Simulation summary

Q: What does HSE06 hybrid DFT give for the F–Y complex (F_O–Y_Hf) in o-hafnium oxide [Pca2₁, no. 29] (charge-state-specific ground-state geometry) (remark: not checked against measurements)?
A: The (+/0) charge transition level above the VBM is 0.44 eV, the dε(+1/0)/dP, referenced to the VBM is -5 meV/GPa and the linear pressure coefficient of E_CBM − ε(+1/0) is 14 meV/GPa.

Q: What does HSE06 hybrid DFT give for the Si–vacancy complex (Si_C–V_C) in 4H-silicon carbide (on two quasi-cubic C lattice sites, total spin moment 1 μB in the -1 charge state and 0 μB in the -2 charge state) (remark: the same atoms are lower as another defect; it has rearranged away from the named sites; the carrier changes its orbital on the way; one vibration describes it poorly; such barriers missed their lab check, and real ones can be far lower)?
A: The E_b,n (classical, CC diagram, q = -1 before capture) is 0.25 eV, the electron capture barrier from Marcus theory (initial charge state -1) is 0.06 eV and the ΔE_b for h⁺ capture (Marcus), initial charge state -2 is 1.91 eV.

Task: estimate the PBEsol ΔSCF on r²SCAN+rVV10 geometries result for a C atom (in C4H12NSi; bonded to 3 H and N; one of 2 alike) of reacted SiMe3(NMe2) (split into C4H12NSi (on Al and O) and CH3 (on Al)) on bare non-crystalline Al₂O₃ (coverage 0.90 × 10¹⁴ cm⁻²) (remark: its lab check passed, but had no case like this; one small patch, and a learned potential made the glass; other products may be lower).
Answer: binding energy E_b of the carbon 1s level with respect to the vacuum level of the surface without adsorbates (calibrated to one measured line) 291.64 eV

Task: estimate the r²SCAN ΔSCF result for an O atom (neighbours Zn at 1.91 Å (which has 4 O), Zn at 1.91 Å (4 O), In at 2.02 Å (5 O)) in amorphous In-Ga-Zn-O (In:Ga:Zn = 2:1:3) (melt-quench model no. 5, without defects) (remark: not checked against measurements; a learned potential made the glass).
Answer: oxygen 1s core-level binding energy minus its mean value in the film without defects -0.57 eV

Q: What does HSE06-D3//r²SCAN+rVV10 give for HBr adsorbed at the bare (110) facet of GaP (coverage 0.80 per nm², reacted: split into Br (on Ga) and H (on P), 1 Br-H bond opened) (remark: the same calculation in r2SCAN+rVV10 missed its lab check; other products may be lower)?
A: The energy change on reactive adsorption of the gas-phase molecule (negative if exothermic) is -1.83 eV.

Task: estimate the r2SCAN meta-GGA result for the F–Mg complex (F_O–Mg_Zr) in monoclinic zirconia (charge-state-specific ground-state geometry) (remark: not checked against measurements).
Answer: relaxation volume for q = -1, E_F at the VBM 0.9 Å^3, V_rel (q = -1, E_F = CBM) 0.8 Å^3, sensitivity of the defect formation energy to biaxial tensile strain in the (001) plane, charge state -1, electron chemical potential at the VBM 14 meV/% and ∂E_form/∂ε for [100] uniaxial loading with free lateral relaxation, tensile strain positive, charge -1, Fermi energy at the VBM -47 meV/%

Q: What does DFT (PBEsol) give for Hf₀.₅Zr₀.₅O₂ (polar orthorhombic, Pca2_1) with Mg on 3.12% of cation sites and O-site vacancies of which 1.56% of O sites are compensating and 1.56% uncompensated (stress-free, one Zr₁₆Hf₁₅MgO₆₂ SQS, homogeneous ferroelectric reversal, oxygen shifting across the cation planes via the Pbcm phase) (remark: not checked against measurements)?
A: The ferroelectric switching barrier is 142.7 meV per formula unit, the relative energy of the reversed state (initial state = 0, dopants not redistributed) is 6.6 meV per formula unit and the half the switched polarization along c is 66.3 μC/cm2.

Q: What does optB88-vdW//rev-vdW-DF2 give for N₂H₄* dissociation to NH₂NH* + H* on PF₃/Ru(0001) with 2.9 PF₃ species/nm² (supercell area of 1.02 nm²) (remark: the same calculation in rev-vdW-DF2 missed its lab check on clean surfaces' barriers; any barrier to entering the layer is left out)?
A: The transition-state energy referenced to the vapor-phase reactant is -0.96 eV.

Task: estimate the r2SCAN meta-GGA result for Fe on Y's site in cubic Y2O3 [Ia-3] (on the Y site with 6 O neighbours at a mean 2.28 Å, net spin 4 μB at charge +1 and 5 μB at charge 0) (remark: such energies were too low in their lab check).
Answer: vertical photoluminescence energy for electron capture at charge +1 2.54 eV

Q: What does LC-ωPBE-D3(BJ)/SMD//B3LYP-D4 give for aqueous-phase scission of the silicon–nitrogen bond in SiF₃-NHBH₂ (a molecular model for SiBN) by the F⁻ ion (3 additional explicit water molecules, 1 M etchant, associative mechanism) (remark: this method missed its lab check; ωB97M-V's Si-N barriers are far below those from measured etch rates)?
A: The ΔG‡(25 °C, largest rise from reactants or any earlier minimum) is 70.7 kJ/mol and the log₁₀(k_TST/s⁻¹) per bond (25 °C, [etchant] = 1 M) is 0.4.

Task: estimate the LAK on r²SCAN geometries result for an O atom (bonded to 1 In and 2 Ga; 2.95 Å from the defect) at interstitial H (charge -1; as H on metal; nearest metals Ga at 1.5 Å, Ga at 1.9 Å, Ga at 2.8 Å, In at 3.0 Å and Ga at 3.1 Å) in In-Ga-O in the amorphous phase (In:Ga at. ratio 1:2) (remark: such values missed their lab check; a learned potential made the glass; usually not the lowest form at this charge).
Answer: ¹⁷O C_Q 5.09 MHz

Q: What does r²SCAN molecular dynamics give for the recoil ejection of H2O from the surface of α-cristobalite SiO₂(101) with 4.9 ≡Si–OH per nm² and 1.2 added HCl per nm² (individual trajectory after a 7.274 eV surface-normal kick toward the vacuum on H₂O as a whole, linked to the slab by 1 O–Si bond, its O located 1.40 Å below the uppermost atom, 1.63 nm² cell at 0 K) (remark: may be off, as the trajectory didn't conserve energy well)?
A: The sphere-integrated magnetic moment on the H₂O fragment after 98.76 fs is 0.00 μB and the sphere-integrated magnetic moment on the H₂O fragment after 121.21 fs is 0.00 μB.